With DFT-HSE06, we obtain for the (010) facet of CdCu2SiS3Se (space group #8) (film thickness 3.9 Å) an ionization energy of 6.30 eV.

Calculations on a neutral phosphorus vacancy defect (v_P) (next to 4 Ga) in AlGa3P3Sb (space group #160) (32-atom host supercell) with DFT-r2SCAN (remark: doubtful: the moment doesn't fit the electron count, so bands are partly filled on this k-mesh) yield a net spin magnetic moment per cell of 0.556 Bohr magnetons and a largest on-site spin moment of 0.087 Bohr magnetons.

Calculations on a 2D slab of Zr2Hf3S4Se6 (space group #8) (thickness of 2 layers) with sX-LDA (remark: doubtful) yield an ionization energy of 6.42 eV.

Calculations on a (10-10)-oriented film of AgAu5 (~9 Å slab cut parallel to the {11-20} planes of the hexagonal parent structure) with optPBE-vdW yield a workfunction of 5.24 eV.

With DFT-r2SCAN, we obtain for the (110) facet of Zn2AgPd (space group #123) (film thickness 8.0 Å) (remark: doubtful: it includes the strain energy of another functional's geometry) a surface energy γ of 1.19 J m⁻².

Calculations on Ti6CON (space group #102) with N12 yield a volume of 12.1 Å³ per atom.

With HSE12s, we obtain for the (110) surface of VAgAl2 (space group P4/mmm) (9.7 Å film) a workfunction of 4.44 eV.

Calculations on a neutral silver vacancy defect (v_Ag) in AlAg2Pd2 (space group #139) (25-atom cell, μ_i = μ_i(pure element)) with DFT-PBEsol yield an E_f of 1.12 eV.

With DFT-r2SCAN, we obtain for the (100) facet of Ni4CaSb2 (space group #140) (film thickness 7.6 Å) a mean distance to the closest neighbouring atom of 2.558 Å, an extent of the slab's atomic coordinates along the surface normal of 6.345 Å and a minimum nearest-neighbour distance of 2.425 Å.

Calculations on Sn2CdI6 (space group #12) with PET-OMAD-S+D3(BJ) (machine-learned potential) yield an enthalpy of formation of -0.86 eV atom⁻¹.

Calculations on the (100) facet of AuNbHf (space group #129) (film thickness 3.4 Å) with DFT-HSE06 yield a density of electronic states g(E) within roughly 0.2 eV on either side of the Fermi level of 0.566 states/eV per atom.

With SOGGA, we obtain for a silicon dopant on an aluminum site (Si_Al) (8-fold site) in Al3Ni4Hf (space group #166) (1-in-12 replacement) (remark: doubtful: it includes the strain energy of another functional's geometry) a substitution energy of 0.15 eV.

With DFT (LDA), we obtain for a hafnium dopant on a gallium site (Hf_Ga) in Ga2S2Te (space group #109) (1-in-16 replacement) (remark: doubtful: the moment doesn't fit the electron count, so bands are partly filled on this k-mesh) a net spin magnetic moment per cell of 0.764 Bohr magnetons and a largest on-site spin moment of 0.258 Bohr magnetons.

Calculations on a nitrogen dopant on a phosphorus site (N_P) (site 1 of 4) in AlGa5P6 (space group #25) (1-in-12 replacement) with DFT-HSE06 yield a substitution energy of 0.56 eV.

With DFT-PBEsol, we obtain for Pt substituting for Ge in β-Ge3N4 (space group P63/m) (1 in 12) a substitution energy of 4.78 eV.

Calculations on the (010) facet of CoLaN3 (space group #12) (film thickness 4.0 Å) with BLYP (remark: doubtful: it includes the strain energy of another functional's geometry) yield a surface energy γ of 0.55 J m⁻².

Calculations on CuCo7Ta3Ti (space group #156) with DFT-r2SCAN (remark: doubtful) yield a lattice parameter along the a axis of 4.736 Å and a lattice parameter c of 7.925 Å.

With DFT-r2SCAN, we obtain for a bromine dopant on a tellurium site (Br_Te) (site 2 of 4) in Ga5AuTe8 (space group #5) (1-in-16 replacement) (remark: doubtful) a substitution energy of -0.08 eV.

With AM05, we obtain for a neutral magnesium vacancy defect (v_Mg) in Bi2Mg2NaK (space group #99) (24-atom cell, μ_i = μ_i(pure element)) (remark: doubtful: it includes the strain energy of another functional's geometry) an E_f of 1.88 eV.

Calculations on the (101) facet of Al5Y4La (space group #123) (film thickness 10.6 Å) with DFT-PBEsol yield a workfunction of 3.43 eV.

Calculations on a neutral Hf vacancy (next to 6 Hf, 1 Sc and 5 Zr) in Sc3Hf4Zr4 (space group P-1) (44-atom cell) with DFT-PBEsol yield a density of electronic states g(E) within roughly 0.4 eV on either side of the Fermi level of 1.350 states/eV per atom.

With HISS, we obtain for the (10-10) facet of Al3ZnSc3Si2 (space group #189) (film thickness 11.6 Å) (remark: doubtful: it includes the strain energy of another functional's geometry) a surface energy γ of 1.31 J m⁻².

Calculations on LuLaO2 (space group R-3m) with SG4 yield a density of electronic states g(E) within roughly 0.2 eV on either side of the Fermi level of 0.230 states/eV per atom.

With DFT-PBEsol, we obtain for Ag3PSe4 (space group Pmn21) a volume of 23.3 Å³ per atom.

With PET-OMat-S (machine-learned potential), we obtain for Fe2LaSi (space group #160) a compression modulus of 85 GPa.

With DFT-r2SCAN, we obtain for CoSrSeO6 (space group #149) a largest on-site spin moment of 0.656 Bohr magnetons.

Calculations on the (110) facet of GaAu2Y3 (space group #123) (film thickness 5.0 Å) with r2SCAN+SOC (remark: doubtful: it includes the strain energy of another functional's geometry) yield a surface energy γ of 1.11 J m⁻².

Calculations on HgCu2SiS2Se2 (space group #1) with DFT-PBEsol yield a volume of 20.3 Å³ per atom.

Calculations on Sn substituting for Si in Mn3Si (space group Fm-3m) (1 in 8) with DFT-r2SCAN (remark: doubtful: the cells may be in different spin or electronic states, so their differences needn't come from the stated change) yield a lattice parameter along the a axis of 5.702 Å, a ⟨d⟩ from the doped site to its 8 NNs of 2.574 Å and a ΔV_atom/V_atom of 7.266 %.

Calculations on MoZrO4 (space group #65) with DFT-r2SCAN yield a density of electronic states g(E) within roughly 0.4 eV on either side of the Fermi level of 0.273 states/eV per atom, a spin polarization near E_F of 99.95 % and a largest on-site spin moment of 1.325 Bohr magnetons.

Calculations on a neutral Sn vacancy (site 2 of 3) in Sn3Ge5 (space group Pmm2) (32-atom cell) with DFT-r2SCAN yield a mean outward relaxation of the nearest neighbours around the defect of -0.373 Å and a largest host-atom relaxation distance of 0.587 Å.

Calculations on the (010) surface of MgAg2SiSSe3 (space group Cm) (16.2 Å film) with PBEsol+D3(BJ) (remark: doubtful: it includes the strain energy of another functional's geometry) yield a surface energy γ of 0.70 J m⁻².